Simulation summary

| Crystal | Space group | Functional | Average volume per atom [Å3/atom] |
|---|---|---|---|
| Ti$_3$Ta$_3$Al$_2$C$_4$ | P$\bar{3}$m1 | PET-MAD-S 1.6 (machine-learned potential) | 13 |
| In$_2$GaP$_2$As | P3m1 | GGA-PBEsol | 25 |